DFT results

With MACE-MPA-0 (machine-learned potential), we obtain for ordered BaYAgSe₀.₅S₂.₅ (space group Cm, monoclinic) a bulk modulus of 52 GPa. With GGA-PBEsol, we obtain for CdAlSbSe (space group R3m, rhombohedral) a bulk modulus of 52 GPa. Calculations on Cd₄Zn₂Se₂TeS₃ (space group P1, triclinic) with PET-MAD-S 1.6 (machine-learned potential) yield a bulk modulus of 55 GPa. Calculations on CoPtCu10 (space group C2/m) with EAM (force field) yield a bulk modulus of 125 GPa. With GGA-PBEsol, we obtain for VTaNb (space group P3m1, trigonal) a bulk modulus of 191 GPa. Calculations on NaFe2BiO6 (space group R3) with GGA-PBEsol yield a bulk modulus of 138 GPa. With PET-OMAD-S (machine-learned potential), we obtain for CuAgHgGeSe3Te (space group P1) a bulk modulus of 52 GPa. Calculations on SrLa₂YRu (space group P4/mmm, tetragonal) with MACE-MPA-0 (machine-learned potential) yield a bulk modulus of 46 GPa. Calculations on YNiSb (space group P6₃/mmc, hexagonal) with GGA-PBEsol yield a bulk modulus of 99 GPa. Calculations on CdPbSn₂S₃Se (space group Pm, monoclinic) with PET-OMAD-S (machine-learned potential) yield a bulk modulus of 46 GPa. With DFT-LDA, we obtain for Bi₂S₂Se (space group Immm, orthorhombic) a bulk modulus of 41 GPa. With GGA-PBEsol, we obtain for BaNiAs₂ (space group Cmcm, orthorhombic) a bulk modulus of 78 GPa. Calculations on Ca2PdCuP2 (space group P-6m2) with GGA-PBEsol yield a bulk modulus of 85 GPa. Calculations on HgZn7S6Se2 (space group P3m1) with GGA-PBEsol yield a bulk modulus of 71 GPa. Calculations on potassium nitrite (KNO₂) (space group C2, monoclinic) with SevenNet-0+D3(BJ) (machine-learned potential) yield a bulk modulus of 17 GPa. Calculations on ordered Hf₀.₅Ti₁.₅Pd (space group P4mm, tetragonal) with PET-OMat-S (machine-learned potential) yield a bulk modulus of 132 GPa. With HSE, we obtain for SrSnSO₆ (space group P312, trigonal) a bulk modulus of 118 GPa. Calculations on NaLuTe₂ (space group R3̄m, rhombohedral) with PET-OMAD-S+D3(BJ) (machine-learned potential) yield a bulk modulus of 36 GPa. Calculations on LuSc₃N₄ (space group P4/mmm, tetragonal) with GGA-PBEsol yield a bulk modulus of 203 GPa. Experiment gives SiO2 (P41212) a bulk modulus of 11.5 GPa (α-cristobalite (cristobalite I)). With r²SCAN, we obtain for alpha-cristobalite silicon dioxide a bulk modulus of 14 GPa. With GGA-PBEsol, we obtain for TiNb₇ (space group P4/mmm, tetragonal) a bulk modulus of 172 GPa. Calculations on ordered FrCs₀.₅K₁.₅Br₃ (space group C2/m, monoclinic) with GGA-PBEsol yield a bulk modulus of 13 GPa. With r²SCAN, we obtain for Cd₆S₂Te₃Se (space group Cm, monoclinic) a bulk modulus of 47 GPa. With HSE12, we obtain for ordered MgAl₂.₅In₀.₅ (space group C222, orthorhombic) a bulk modulus of 64 GPa. Calculations on Ti₂TaAl₃ (space group P2/m, monoclinic) with MACE-MPA-0 (machine-learned potential) yield a bulk modulus of 145 GPa. Calculations on HgZn2CdSSe3 (space group Cm) with Stillinger-Weber (force field) yield a bulk modulus of 64 GPa. Calculations on Fr₂MgTe₂ (space group Ibam, orthorhombic) with PET-MAD-S 1.6 (machine-learned potential) yield a bulk modulus of 13 GPa. With SevenNet-l3i5 (machine-learned potential), we obtain for IrPt₄ (space group I4/m, tetragonal) a bulk modulus of 272 GPa. Calculations on FrInTe₂ (space group P6₃/mmc, hexagonal) with DFT-LDA yield a bulk modulus of 32 GPa. Calculations on Ti₄ZnInP₂ (space group P6̄m2, hexagonal) with HSE yield a bulk modulus of 110 GPa. With GGA-PBEsol, we obtain for ordered AgIn₀.₅Al₀.₅Te₂ (space group I4̄, tetragonal) a bulk modulus of 47 GPa. With GGA-PBEsol, we obtain for NbRuB (space group P-62m) a bulk modulus of 297 GPa.